First-principles data

Au5Ag3In6Sn2 in No. 25 was studied in DFT-r2SCAN, where its unit-cell edge length a equals 3.682 Å, its unit cell dimension b equals 8.775 Å and its lattice parameter c equals 10.54 Å.
Within optPBE-vdW, PdPtGe in No. 186 is found to have an average DOS within approximately ±0.4 eV of the Fermi level of 0.342 states/eV per atom.
Ti5Ru4Zn in No. 123 was studied in DFT-r2SCAN, where its unit-cell edge length a equals 3.076 Å and its lattice parameter c equals 15.39 Å.
Within DFT-PBEsol, V substituting for W in a sheet of WMoS3Se (1 in 6) is found to have a unit-cell edge length a of 3.171 Å, a unit cell dimension b of 5.485 Å, an out-of-plane distance between the outermost atoms of 3.284 Å, an average distance from the dopant site to its 6 nearest neighbors of 2.379 Å and a ΔA_atom/A_atom of -0.324 %.
Within BLYP, MgMn5Se6 in No. 189 (remark: doubtful: it includes the strain energy of another functional's geometry) is found to have a formation energy from the elements of -0.60 eV atom⁻¹.
Within r²SCAN+rVV10, Li4Fe3CoO8 in No. 12 is found to have an average DOS within approximately ±0.4 eV of the Fermi level of 0.203 states/eV per atom, a spin polarization near E_F of -20.96 % and a maximum spin magnetic moment on a single atom of 3.850 μ_B.
A Ru atom occupying a vanadium lattice site in VCo3 in No. 221 (site fraction 1/8) was studied in PET-OMat-S (machine-learned potential), where its ΔE_sub equals 1.57 eV.
Within DFT-PBEsol, Ca2LaY in No. 99 (remark: without LO-TO splitting) is found to have an ω_max(Γ) of 163 cm⁻¹.
Within r²SCAN+rVV10+SOC, the (110) surface of Y4CN in No. 74 (d_slab = 7.5 Å) is found to have an E_vac − E_F of 2.65 eV.
Within DFT-r2SCAN, U2MoWN8 in No. 139 (remark: doubtful) is found to have a formation energy from the elements of -0.52 eV atom⁻¹.
Within HSEsol, the (11-20) surface of SrSnS3 in No. 148 (d_slab = 6.8 Å) is found to have an ionization potential (IP) of 6.43 eV.
Within DFT-PBEsol, Mg6STe4Se in C2 (remark: doubtful: the cell and its end members may not have kept one structure) is found to have an E_mix (ref. Mg6SSe5 and Mg6STe5, both C2/m) of 11.69 meV atom⁻¹.
Within DFT-r2SCAN, Mo substituting for Mg in ilmenite-type MgGeO3 in R-3 (1 in 8) (remark: doubtful: differences from other cells or methods may come from unequal k-meshes, smearings or other settings) is found to have a maximum spin magnetic moment on a single atom of 1.461 μ_B.
Ba3RuO5 in Immm was studied in DFT-PBEsol, where its average DOS within approximately ±0.4 eV of the Fermi level equals 0.394 states/eV per atom, its spin polarization near E_F equals -15.63 % and its maximum spin magnetic moment on a single atom equals 0.511 μ_B.
The (100) surface of Ca2MgPd2 in No. 71 (d_slab = 10.8 Å) was studied in DFT-HSE06, where its E_vac − E_F equals 3.12 eV.
The (110) surface of Rb2AgRhCl6 in No. 225 (d_slab = 10.5 Å) was studied in HSE12s, where its EA equals 5.24 eV.